- MgS1−xTex (x = 0.6875)/Zn0.3125Mg0.6875Se0.3125Te0.6875 heterostructure (substrate: MgS0.3125Te0.6875(001)): HSE06+SOC electron barrier from the first layer into the second -0.0873 eV, hole barrier from the first layer into the second -0.222 eV, calculated first layer's gap 2.74 eV, calculated second layer's gap 2.43 eV
- Al0.125Ga0.875As/In0.0625Al0.125Ga0.8125As on GaAs(001): HSE06+SOC electron barrier from the first layer into the second -0.0447 eV, hole barrier from the first layer into the second -0.0354 eV, calculated first layer's gap 1.44 eV, calculated second layer's gap 1.36 eV
- InxGa1−xAs (x = 0.625)/In0.25Al0.75As0.875P0.125 heterostructure (substrate: InP(001)): HSE06+SOC electron barrier from the first layer into the second 0.811 eV, hole barrier from the first layer into the second 0.360 eV, calculated first layer's gap 0.536 eV, calculated second layer's gap 1.71 eV
- Ge/InxGa1−xAs (x = 0.3125) heterostructure (substrate: GaAs(110)): HSE06+SOC (remark: this method failed a lab check: barrier for electrons) electron barrier from the first layer into the second -0.204 eV
- AlAs0.125P0.875/GaAs on GaAs(001): HSE06+SOC electron barrier from the first layer into the second 0.293 eV, hole barrier from the first layer into the second -0.853 eV, calculated first layer's gap 1.86 eV, calculated second layer's gap 1.30 eV
- InxAl1−xSb (x = 0.75)/InP1−xSbx (x = 0.9375) heterostructure (substrate: In0.875Al0.125Sb(001)): HSE06+SOC (remark: a layer has next to no gap) electron barrier from the first layer into the second -0.357 eV, hole barrier from the first layer into the second -0.0578 eV, calculated first layer's gap 0.459 eV, calculated second layer's gap 0.0440 eV
- InxGa1−xAs (x = 0.25)/InxGa1−xAs (x = 0.375) heterostructure (substrate: In0.375Al0.625As(001)): HSE06+SOC electron barrier from the first layer into the second -0.0592 eV, hole barrier from the first layer into the second 0.0357 eV, calculated first layer's gap 0.750 eV, calculated second layer's gap 0.726 eV
- GaAs1−xSbx (x = 0.5)/In0.0625Al0.9375As0.5625Sb0.4375 heterostructure (substrate: InP(001)): HSE06+SOC electron barrier from the first layer into the second 0.379 eV, hole barrier from the first layer into the second 0.413 eV, calculated first layer's gap 0.741 eV, calculated second layer's gap 1.53 eV
- Si1−xGex (x = 0.5)/Ge heterostructure (substrate: Ge(110)): HSE06+SOC electron barrier from the first layer into the second 0.137 eV, hole barrier from the first layer into the second -0.295 eV, calculated first layer's gap 0.874 eV, calculated second layer's gap 0.716 eV
- Zn0.625Mg0.375S0.9375Te0.0625/Al0.875Ga0.125As on Ge(110): HSE06+SOC (remark: this method failed a lab check: barrier for electrons) electron barrier from the first layer into the second 0.206 eV
- InAs1−xPx (x = 0.875)/ZnxMg1−xSe (x = 0.3125) heterostructure (substrate: InP(110)): HSE06+SOC (remark: this method failed a lab check: barrier for electrons) electron barrier from the first layer into the second 0.560 eV
- ZnxCd1−xSe (x = 0.5625)/ZnxMg1−xSe (x = 0.8125) heterostructure (substrate: InP(001)): HSE06+SOC electron barrier from the first layer into the second 0.430 eV, hole barrier from the first layer into the second 0.0594 eV, calculated first layer's gap 1.78 eV, calculated second layer's gap 2.27 eV
- GaN/In0.0625Al0.5Ga0.4375N heterostructure (substrate: GaN(10−10)): HSE06+SOC electron barrier from the first layer into the second 0.289 eV, calculated first layer's gap 3.22 eV, calculated second layer's gap 3.66 eV
- ZnO/Mg0.125Cd0.25Zn0.625O heterostructure (substrate: ZnO(0001)): HSE06+SOC electron barrier from the first layer into the second -0.394 eV, calculated first layer's gap 2.47 eV, calculated second layer's gap 2.05 eV
- In0.9375Ga0.0625Sb/In0.8125Al0.1875Sb on In0.9375Ga0.0625Sb(001): HSE06+SOC electron barrier from the first layer into the second 0.227 eV, hole barrier from the first layer into the second 0.0602 eV, calculated first layer's gap 0.0628 eV, calculated second layer's gap 0.351 eV
- KNbxSb1−xO3 (x = 0.75)/BaTiO3 heterostructure (substrate: BaTiO3(001)): a dielectric-dependent hybrid+SOC (remark: this method failed a lab check: barrier for electrons) electron barrier from the first layer into the second 0.364 eV
- ZnxCd1−xSe (x = 0.5)/Cd0.375Mg0.625S0.4375Se0.5625 heterostructure (substrate: InP(001)): HSE06+SOC electron barrier from the first layer into the second 0.428 eV, hole barrier from the first layer into the second 0.665 eV, calculated first layer's gap 1.75 eV, calculated second layer's gap 2.84 eV
- GaSb/In0.75Al0.25As0.5Sb0.5 heterostructure (substrate: InP0.6875Sb0.3125(001)): HSE06+SOC electron barrier from the first layer into the second -0.339 eV, hole barrier from the first layer into the second 0.288 eV, calculated first layer's gap 0.610 eV, calculated second layer's gap 0.560 eV
- ZnSe/Zn0.625Cd0.375S0.125Se0.75Te0.125 heterostructure (substrate: Zn0.625Cd0.375S0.125Se0.75Te0.125(001)): HSE06+SOC electron barrier from the first layer into the second -0.295 eV, hole barrier from the first layer into the second -0.0850 eV, calculated first layer's gap 2.08 eV, calculated second layer's gap 1.70 eV
- ZnxCd1−xTe (x = 0.0625)/HgxMg1−xTe (x = 0.6875) heterostructure (substrate: CdTe(001)): HSE06+SOC electron barrier from the first layer into the second -0.590 eV, hole barrier from the first layer into the second -0.155 eV, calculated first layer's gap 1.27 eV, calculated second layer's gap 0.524 eV
- AlP/GaP on Al0.1875Ga0.8125P(001): HSE06+SOC electron barrier from the first layer into the second 0.596 eV, hole barrier from the first layer into the second -0.603 eV, calculated first layer's gap 2.21 eV, calculated second layer's gap 2.21 eV [observed: the interface of AlP with GaP (zincblende): valence band offset 0.55 eV (GaP's edge is the higher)]
- In0.3125Al0.625Ga0.0625As0.6875Sb0.3125/In0.375Al0.5625Ga0.0625As heterostructure (substrate: In0.25Al0.75As(001)): HSE06+SOC electron barrier from the first layer into the second -0.207 eV, hole barrier from the first layer into the second 0.403 eV, calculated first layer's gap 1.43 eV, calculated second layer's gap 1.63 eV
- In0.1875Al0.125Ga0.6875As0.375P0.625/In0.0625Al0.0625Ga0.875As0.8125P0.1875 heterostructure (substrate: GaAs(001)): HSE06+SOC electron barrier from the first layer into the second -0.178 eV, hole barrier from the first layer into the second -0.181 eV, calculated first layer's gap 1.82 eV, calculated second layer's gap 1.46 eV
- LaInO3/BaZrO3 heterostructure (substrate: BaZrO3(001)): a dielectric-dependent hybrid+SOC (remark: this method failed a lab check: barrier for electrons) electron barrier from the first layer into the second 0.236 eV